Computed values

* FeCoNi₂ (Pmm2, #25), biaxial ε∥ = -3%, (001) plane: GGA-PBEsol magnetic moment 1.4 μB/atom
* Ta₅Cr₃Al₂C₆ (P3m1, #156): GGA-PBE (remark: doubtful) magnetic moment 0.3 μB/atom
* Fe₅Co₂Ni₃ (P4/mmm, #123): rev-vdW-DF2 magnetic moment 1.8 μB/atom
* MoReS₃Se (P3m1, #156), biaxial ε∥ = +2.4%, (0001) plane: GGA-PBE magnetic moment 0.1 μB/atom
* Mn₃P₂O₁₀ (P2₁/c, #14): r²SCAN magnetic moment 0.7 μB/atom
* potassium tetrachloroferrate(III) (P2₁/c, #14), ferromagnetic (010) planes stacked antiferromagnetically: GGA-PBEsol magnetic moment 0.0 μB/atom
* Ti₃Se₄ (C2/m, #12), strained +1.5% in shear between [001] and [010]: r²SCAN magnetic moment 0.5 μB/atom
* Mn₄Se₃Te (Pmm2, #25), -1.2% [100] uniaxial strain: r2SCANh magnetic moment 0.0 μB/atom
* NiV2O3F6 (Cc): r²SCAN magnetic moment 0.2 μB/atom
* manganese titanate-II, biaxial ε∥ = +3%, (0001) plane: r²SCAN magnetic moment 0.0 μB/atom
* C15 NbCo₂: GGA-PBE (remark: doubtful) magnetic moment 0.0 μB/atom
* Sc₂RuBiO₆ (R3, #146): GGA-PBE magnetic moment 0.1 μB/atom
* MnHg₃ (P4/mmm, #123): vdW-DF2 magnetic moment 0.0 μB/atom
* Sr₂GeMnO₆ (P3̄m1, #164), 4.5 GPa: GGA-PBEsol (remark: not the ground state) magnetic moment 0.3 μB/atom
* Mg₂FeNb₂O₈ (C2/c, #15): r²SCAN magnetic moment 0.3 μB/atom
* L12 FePt₃ (Pm3̄m, #221): GGA-PBEsol (remark: not the ground state) magnetic moment 1.0 μB/atom [experimental value: FePt3 (disordered fcc, Fm-3m): saturation moment per atom = 1 μB (disordered by cold working, low temperature)]